CuPt-ordered In₀.₅Al₀.₅P by DFT (PBEsol) => crystallographic density D_x 3.709 g/cm³, average nearest-neighbour interatomic distance 2.407 angstrom, a-axis lattice constant 4.009 angstrom, lattice parameter c 19.66 angstrom, average nearest-neighbor distance at the 4-coordinate In site 2.511 angstrom
beta-gallium(III) nitride, biaxially strained by -0.75% in the (001) plane by DFT (PBE) => crystallographic density D_x 5.954 g/cm³, average nearest-neighbour interatomic distance 1.965 angstrom, minimum distance from N to its nearest neighbors 1.965 angstrom, first-shell N bond distance (max.) 1.965 angstrom, perpendicular strain ε_⊥ along the (001) normal 0.770 % [measured: unstrained GaN (zincblende, F-43m): density = 6.095 g/cm³]
TaNSe in P2₁/c by r2SCAN meta-GGA => crystallographic density D_x 10.36 g/cm³, average nearest-neighbour interatomic distance 2.257 angstrom, a-axis lattice constant 5.543 angstrom, unit-cell edge length b 5.731 angstrom, lattice parameter c 5.589 angstrom, β (conventional cell) 98.55 deg
ZrWC₂ in R3̄m by DFT (PBE) => crystallographic density D_x 10.74 g/cm³, average nearest-neighbour interatomic distance 2.236 angstrom, a-axis lattice constant 3.195 angstrom, lattice parameter c 15.69 angstrom, average nearest-neighbor distance at the 6-coordinate W site 2.209 angstrom
ordered Zr₀.₅Ti₀.₅N in P4/mmm by DFT (PBE) => crystallographic density D_x 6.301 g/cm³, average nearest-neighbour interatomic distance 2.217 angstrom, a-axis lattice constant 3.151 angstrom, lattice parameter c 4.435 angstrom, minimum distance from Ti to any other atom 2.217 angstrom
zirconium(IV) sulfide in P4₂/nmc by DFT (PBEsol) => crystallographic density D_x 4.293 g/cm³, average nearest-neighbour interatomic distance 2.538 angstrom, a-axis lattice constant 4.369 angstrom, lattice parameter c 6.296 angstrom, average nearest-neighbor distance at the 2-coordinate S site 2.538 angstrom [measured: ZrS2 (hexagonal, P-3m1): density = 3.82 g/cm³ (theoretical density)]
MoFe₂Al in Fm3̄m by DFT (PBE) (remark: not the ground state) => crystallographic density D_x 7.808 g/cm³, average nearest-neighbour interatomic distance 2.530 angstrom, a-axis lattice constant 5.844 angstrom, average nearest-neighbor distance at the 8-coordinate Mo site 2.530 angstrom
hcp aluminium in P6₃/mmc by DFT (PBEsol) => crystallographic density D_x 2.747 g/cm³, average nearest-neighbour interatomic distance 2.839 angstrom, a-axis lattice constant 2.839 angstrom, lattice parameter c 4.672 angstrom, average nearest-neighbor distance at the 12-coordinate Al site 2.847 angstrom [measured: Al (fcc, Fm-3m): density = 2.7 g/cm³]
ordered Si₀.₆₂₅Ge₀.₃₇₅ in P4̄3m, -0.75% axial strain in the [110] direction by DFT (PBEsol) => crystallographic density D_x 3.540 g/cm³, average nearest-neighbour interatomic distance 2.375 angstrom, minimum distance from Ge to its nearest neighbors 2.396 angstrom, first-shell Ge bond distance (max.) 2.402 angstrom, ⟨ε_⊥⟩ 0.159 %
ordered HfTa₀.₅Nb₀.₅C₂ in Cmmm by DFT (PBEsol) => crystallographic density D_x 12.22 g/cm³, average nearest-neighbour interatomic distance 2.251 angstrom
trimagnesium dibismuthide in Pn3̄m by DFT (PBE) => crystallographic density D_x 5.098 g/cm³, average nearest-neighbour interatomic distance 2.961 angstrom, a-axis lattice constant 6.839 angstrom, average nearest-neighbor distance at the 4-coordinate Mg site 2.961 angstrom [measured: Mg3Bi2 (P-3m1): density = 5.945 g/cm³ (298 K)]
CdSn₅Se₆ in Cmm2 by rev-vdW-DF2 => crystallographic density D_x 5.937 g/cm³, average nearest-neighbour interatomic distance 2.867 angstrom, a-axis lattice constant 7.507 angstrom, unit-cell edge length b 22.02 angstrom, lattice parameter c 3.993 angstrom, average nearest-neighbor distance at the 4-coordinate Se site 2.944 angstrom
NaSbTe₂ in R3̄m by DFT (PBEsol) => crystallographic density D_x 5.375 g/cm³, average nearest-neighbour interatomic distance 3.100 angstrom, a-axis lattice constant 4.358 angstrom, lattice parameter c 22.54 angstrom, minimum distance from Na to any other atom 3.225 angstrom [measured: NaSbTe2 (cubic, Fm-3m): density = 5.24 g/cm³ (X-ray density, metastable, quenched)]
C11b niobium disilicide by DFT (PBE) => crystallographic density D_x 5.571 g/cm³, average nearest-neighbour interatomic distance 2.690 angstrom, a-axis lattice constant 3.282 angstrom, lattice parameter c 8.253 angstrom, average nearest-neighbor distance at the 10-coordinate Nb site 2.711 angstrom [measured: NbSi2 (P6222): density = 5.7 g/cm³ (X-ray)]
ScAl3N4 in P3m1 by DFT (PBEsol) => crystallographic density D_x 3.325 g/cm³, average nearest-neighbour interatomic distance 1.916 angstrom, a-axis lattice constant 3.199 angstrom, lattice parameter c 20.50 angstrom, average nearest-neighbor distance at the 4-coordinate Sc site 2.036 angstrom
AuCo₃In₄ in P3m1 by DFT (PBEsol) => crystallographic density D_x 9.869 g/cm³, average nearest-neighbour interatomic distance 2.588 angstrom, a-axis lattice constant 3.144 angstrom, lattice parameter c 16.37 angstrom, average nearest-neighbor distance at the 6-coordinate Co site 2.530 angstrom